DFT results

Formula  Space group  Case  Functional  Remark  Total magnetic moment per atom [μB per atom]
MgCo2O3  Immm  -  r²SCAN  not the ground state  1.0
MnCuGa (11-20)  P-6m2  d_slab = 10.2 Å  r²SCAN  -  1.2